Computed values

- tungsten diselenide (R3m), constrained to the WS2 lattice: rVV10 average nearest-neighbor distance 2.533 Å, Se-site bond length averaged over the 3 nearest neighbours 2.533 Å
- Ti2CSi (Pmmn), constrained to the Zr2CSi lattice: r²SCAN average nearest-neighbor distance 2.316 Å, Ti-site bond length averaged over the 6 nearest neighbours 2.562 Å
- NiMgZn2 (P4/mmm), constrained to the NiHgZn2 lattice: GGA-PBE average nearest-neighbor distance 2.638 Å, Mg-site bond length averaged over the 12 nearest neighbours 3.000 Å
- ZrNbCN (P4/mmm), +3.6% biaxial strain in the (001) plane, other dimensions held: GGA-PBEsol average nearest-neighbor distance 2.267 Å, shortest N–neighbor distance in the first coordination shell 2.267 Å, distance from nitrogen to the furthest atom in its first coordination sphere 2.326 Å
- TiSiGe (Pnma), constrained to the TiNiGe lattice: GGA-PBEsol average nearest-neighbor distance 2.362 Å, Si-site bond length averaged over the 12 nearest neighbours 2.675 Å
- FeRhPd2 (Fm-3m), constrained to the FeCoPd2 lattice: GGA-PBEsol average nearest-neighbor distance 2.580 Å, Rh-site bond length averaged over the 8 nearest neighbours 2.580 Å
- Hg4GeS6 (Cc), (001) plane strained biaxially by +1.5%, remaining dimensions unchanged: GGA-PBE average nearest-neighbor distance 2.421 Å, shortest Ge–neighbor distance in the first coordination shell 2.218 Å, distance from germanium to the furthest atom in its first coordination sphere 2.257 Å
- titanium diselenide (P-3m1), constrained to the SnSe2 lattice: PBE+D3(BJ) average nearest-neighbor distance 2.630 Å, Ti-site bond length averaged over the 6 nearest neighbours 2.630 Å
- HfSnS2Se2, 2D sheet: r²SCAN average nearest-neighbor distance 2.590 Å, height difference Δz between the highest and lowest atoms 3.183 Å, a-axis lattice constant 3.721 Å, lattice parameter b 6.521 Å, Hf-site bond length averaged over the 6 nearest neighbours 2.622 Å
- Ni2SeO (P4/mmm), constrained to the Ni2SO lattice: GGA-PBEsol average nearest-neighbor distance 2.187 Å, Se-site bond length averaged over the 6 nearest neighbours 2.208 Å
- In2NP (P3m1), shear strain of +3% between the [1-100] and [0001] directions: GGA-PBE average nearest-neighbor distance 2.294 Å, shortest N–neighbor distance in the first coordination shell 2.192 Å, distance from nitrogen to the furthest atom in its first coordination sphere 2.321 Å
- Ta2Mo (Fmmm), on the lattice of W2Mo: GGA-PBEsol average nearest-neighbor distance 2.692 Å, Ta-site bond length averaged over the 8 nearest neighbours 2.735 Å
- Ba2Fe4S3Se3 (Amm2), shear strain of +4.5% between the [010] and [001] directions: GGA-PBEsol (remark: doubtful) average nearest-neighbor distance 2.359 Å, shortest S–neighbor distance in the first coordination shell 2.138 Å, distance from sulfur to the furthest atom in its first coordination sphere 2.156 Å
- CdSnSe2 (P4mm), constrained to the CdSnS2 lattice: rev-vdW-DF2 average nearest-neighbor distance 2.774 Å, Se-site bond length averaged over the 4 nearest neighbours 2.814 Å
- Ba8NBi4F (C2/m), +1% uniaxial strain along [001], other dimensions held: LDA average nearest-neighbor distance 2.993 Å, shortest Bi–neighbor distance in the first coordination shell 3.394 Å, distance from bismuth to the furthest atom in its first coordination sphere 3.870 Å
- LaIr3Ge2 (P6/mmm), under uniaxial strain of +3% in the [1-100] direction, other dimensions fixed: GGA-PBEsol average nearest-neighbor distance 2.641 Å, shortest Ir–neighbor distance in the first coordination shell 2.509 Å, distance from iridium to the furthest atom in its first coordination sphere 2.880 Å
- hafnium diselenide, 2D sheet, biaxial in-plane strain ε = +0.8%: GGA-PBEsol average nearest-neighbor distance 2.660 Å, height difference Δz between the highest and lowest atoms 3.113 Å, shortest Hf–neighbor distance in the first coordination shell 2.660 Å, distance from hafnium to the furthest atom in its first coordination sphere 2.660 Å
- Na2Zn3Te4 (P-43m), (111) plane strained biaxially by +1%, remaining dimensions unchanged: LDA average nearest-neighbor distance 2.744 Å, shortest Na–neighbor distance in the first coordination shell 2.732 Å, distance from sodium to the furthest atom in its first coordination sphere 2.808 Å
- SnTi2O6 (C2), (001) plane strained biaxially by +1.5%, remaining dimensions unchanged: GGA-PBEsol average nearest-neighbor distance 1.819 Å, shortest Ti–neighbor distance in the first coordination shell 1.802 Å, distance from titanium to the furthest atom in its first coordination sphere 1.815 Å
- InSbTe3 (C2), constrained to the BiSbTe3 lattice: LDA average nearest-neighbor distance 2.893 Å, In-site bond length averaged over the 6 nearest neighbours 3.075 Å
- InGa2AlP4 (R3m), on the lattice of InGa2AlAs4: GGA-PBE average nearest-neighbor distance 2.499 Å, P-site bond length averaged over the 4 nearest neighbours 2.538 Å
- TiVP4O14 (P1), (001) plane strained biaxially by +2%, remaining dimensions unchanged: GGA-PBE average nearest-neighbor distance 1.580 Å, shortest O–neighbor distance in the first coordination shell 1.519 Å, distance from oxygen to the furthest atom in its first coordination sphere 1.636 Å
- CaIr2 (Fd-3m), constrained to the SrIr2 lattice: GGA-PBEsol average nearest-neighbor distance 2.859 Å, Ca-site bond length averaged over the 16 nearest neighbours 3.206 Å
- fluorite-type nickel disilicide, (110) plane strained biaxially by -2.4%, remaining dimensions unchanged: LDA average nearest-neighbor distance 2.269 Å, shortest Si–neighbor distance in the first coordination shell 2.269 Å, distance from silicon to the furthest atom in its first coordination sphere 2.290 Å
- lead selenite, 2D sheet, biaxial in-plane strain ε = +0.75%: GGA-PBEsol average nearest-neighbor distance 1.831 Å, height difference Δz between the highest and lowest atoms 2.564 Å, shortest Se–neighbor distance in the first coordination shell 1.678 Å, distance from selenium to the furthest atom in its first coordination sphere 1.746 Å
- KLaZrBiO6 (F-43m): GGA-PBEsol (remark: doubtful) average nearest-neighbor distance 2.246 Å, Zr-site bond length averaged over the 6 nearest neighbours 2.048 Å
- GeSiO4 (P21), under uniaxial strain of +3% in the [100] direction, other dimensions fixed: GGA-PBEsol average nearest-neighbor distance 1.665 Å, shortest O–neighbor distance in the first coordination shell 1.620 Å, distance from oxygen to the furthest atom in its first coordination sphere 1.755 Å
- TlGaPAs (Pmm2), under uniaxial strain of +2% in the [001] direction, other dimensions fixed: GGA-PBEsol average nearest-neighbor distance 2.482 Å, shortest Ga–neighbor distance in the first coordination shell 2.419 Å, distance from gallium to the furthest atom in its first coordination sphere 2.483 Å
- Pb3CdSe2Te2 (R3m), +0.75% shear strain between [11-20] and [1-100]: GGA-PBEsol average nearest-neighbor distance 3.016 Å, shortest Se–neighbor distance in the first coordination shell 2.882 Å, distance from selenium to the furthest atom in its first coordination sphere 3.067 Å
- TiVI6 (P-31m), under uniaxial strain of +1% in the [0001] direction, other dimensions fixed: PBE+D3(BJ) average nearest-neighbor distance 2.758 Å, shortest I–neighbor distance in the first coordination shell 2.757 Å, distance from iodine to the furthest atom in its first coordination sphere 2.760 Å
- HfTi4N5 (I4/m), constrained to the HfZr4N5 lattice: r²SCAN average nearest-neighbor distance 2.161 Å, Ti-site bond length averaged over the 6 nearest neighbours 2.290 Å
- PtNiGeSi (Pm), +1.5% uniaxial strain along [010], other dimensions held: GGA-PBE average nearest-neighbor distance 2.427 Å, shortest Pt–neighbor distance in the first coordination shell 2.462 Å, distance from platinum to the furthest atom in its first coordination sphere 3.075 Å